Task: estimate the DFT-r2SCAN result for a (110) slab of niobium monoxide (space group Pm-3m, cubic) (9.9 Å film).
Answer: ⟨dNN⟩ 2.021 Å, extent of the slab's atomic coordinates along the surface normal 8.575 Å and shortest nearest-neighbor distance 1.943 Å

Task: estimate the r²SCAN+SOC result for Au5AgSb (space group P4/mmm).
Answer: mean density of states in a window of roughly ±0.4 eV centred on EF 0.361 states/eV per atom

Q: What does r²SCAN+D3(BJ)-ATM+SOC give for a C substitutional on S (CS) (3-fold site) in Chevrel-phase KMo6S8 (1 in 16)?
A: The mean density of states in a window of roughly ±0.4 eV centred on EF is 0.475 states/eV per atom.

Task: estimate the DFT-r2SCAN result for a (110) slab of CaSn2S3 (space group I4/mmm, tetragonal) (11.4 Å film).
Answer: computed Eg^dir 1.806 eV

Task: estimate the r²SCAN+D3(BJ)-ATM result for a (0001) slab of Sc6Sn2O (space group P-3m1, trigonal) (5.1 Å film).
Answer: mean density of states in a window of roughly ±0.2 eV centred on EF 1.107 states/eV per atom

Q: What does DFT-HSE06 give for a Zr substitutional on Mn (ZrMn) in CrB-type manganese monoboride (1 in 12) (remark: doubtful)?
A: The substitution energy E_sub is -0.3 eV.

Q: What does DFT-r2SCAN give for a (010) slab of In2Ga2N3As (space group Cm, monoclinic) (3.4 Å film)?
A: The ionization potential is 5.6 eV.

Q: What does SevenNet-l3i5 (machine-learned potential) give for a (010) slab of Mg5CdS6 (space group C2/m, monoclinic) (5.5 Å film)?
A: The surface energy is 1.0 J/m2.